Calculated properties

C interstitial (C_i) near the interface, nitrided SiO2 on 4H-SiC polar faces, 5.4 Å into the 4H-SiC from interface 2, the C face, (000-1), of 4H-SiC against nitrided SiO2, bonded to 1 C + 2 Si at charge +2, bonded to 4 Si at charge -2
functional: HSE06 hybrid DFT
remark: one site in one model; this method missed its lab check; includes rebonding
vertical transition level for charge 0 to -1 above the VBM of 4H-SiC: 3.16 eV
lattice relaxation energy following the vertical 0 → -1 transition: 0.45 eV
vertical transition level for charge -1 to 0 above the VBM of 4H-SiC: 1.91 eV
lattice relaxation energy following the vertical -1 → 0 transition: 0.79 eV
mass-weighted displacement ΔQ between charge states 0 and -1: 2.1 amu^½ Å